Compound; Case; Method; Remark; Transition-state energy relative to the separated reactants [eV]; Activation energy Ea referenced to the adsorbed state [eV]
amorphous SiO2 surface bearing 4.1 OH groups per nm²; "reaction O-[C5H13O2Si]* + Hf(MeCp)2Me(OMe) → O-Hf(MeCp)2(OMe)* + [C5H13O2Si]Me (Hf(MeCp)2Me(OMe) = methoxo(methyl)bis(methylcyclopentadienyl)hafnium) at a full inhibitor layer of trimethoxy(propyl)silane (bound by Si(nPr)(OMe)3 + H* → SiC5H13O2* + CH4O; 2.8 per nm²), less one molecule per cell,, 1.45 nm² cell"; r2SCAN+rVV10; "not checked against measurements; a spectator ligand has slipped on or left its metal; an unconfirmed saddle; one patch of a glass that a learned potential made; the slab has a lower form"; 1.56; 2.44